Interstitial Ir (Ir(i)) in monoclinic HfO2 (space group P21/c) (spin magnetic moments of 0 and 1 μB in charge states +3 and +2, respectively) was studied in HISS (remark: an unsure charge correction), where its mass-weighted displacement ΔQ between the charge states (+3/+2) equals 4.45 amu^½ Å and its largest displacement of an atom between the charge states (+3/+2) equals 0.53 Å.